Calculated properties

Calculations on Li3Cd3Ag6Sn4 [Cm] with rSCAN (remark: doubtful: it includes the strain energy of another functional's geometry) yield a Li3Ag3Sn2–Cd3Ag3Sn2 mixing energy (Pmm2 endmembers as reference) of -33.14 meV per atom.